Calculated properties

Sr2MgSbAs in Cmc21 by r²SCAN+rVV10 -> G 25.5 GPa, Young's modulus 63.3 GPa, Poisson's ratio 0.24, crystallographic density D<sub>x</sub> 4.22 g/cm^3, hydrostatic bulk modulus 40.1 GPa, universal anisotropic index 0.36
CaMgSnO<sub>4</sub> in No. 74 by r²SCAN -> G 40.9 GPa, Young's modulus 111 GPa, Poisson's ratio 0.36, crystallographic density D<sub>x</sub> 4.48 g/cm^3, hydrostatic bulk modulus 129 GPa, universal anisotropic index 2.1
Nd<sub>5</sub>Sb<sub>3</sub> in No. 193 by r²SCAN+rVV10 -> G 36.3 GPa, Young's modulus 91.9 GPa, Poisson's ratio 0.27, crystallographic density D<sub>x</sub> 7.44 g/cm^3, hydrostatic bulk modulus 65.6 GPa, universal anisotropic index 0.05
Rb<sub>2</sub>CrCl<sub>4</sub> in No. 139 by r²SCAN+U+rVV10 -> G 9.7 GPa, Young's modulus 25.8 GPa, Poisson's ratio 0.33, crystallographic density D<sub>x</sub> 3.06 g/cm^3, hydrostatic bulk modulus 25.0 GPa, universal anisotropic index 1.7 [experiment: Rb2CrCl4 (phase not stated): density 2.91 g/cm³]
AcHIBr in No. 160 by r²SCAN+rVV10 -> G 13.8 GPa, Young's modulus 34.3 GPa, Poisson's ratio 0.24, crystallographic density D<sub>x</sub> 5.98 g/cm^3, hydrostatic bulk modulus 19.2 GPa, universal anisotropic index 2.8
Ti<sub>5</sub>Ta<sub>4</sub>W<sub>2</sub> in No. 2 by r²SCAN -> G 42.7 GPa, Young's modulus 118 GPa, Poisson's ratio 0.38, crystallographic density D<sub>x</sub> 11.7 g/cm^3, hydrostatic bulk modulus 159 GPa, universal anisotropic index 0.27
ScNiRhSi3 in I4/mmm by r²SCAN -> G 90.5 GPa, Young's modulus 229 GPa, Poisson's ratio 0.26, crystallographic density D<sub>x</sub> 5.42 g/cm^3, hydrostatic bulk modulus 159 GPa, universal anisotropic index 0.05
SrLa<sub>4</sub>Zn<sub>5</sub> in No. 123 by r²SCAN -> G 25.7 GPa, Young's modulus 64.6 GPa, Poisson's ratio 0.26, crystallographic density D<sub>x</sub> 5.97 g/cm^3, hydrostatic bulk modulus 44.0 GPa, universal anisotropic index 0.42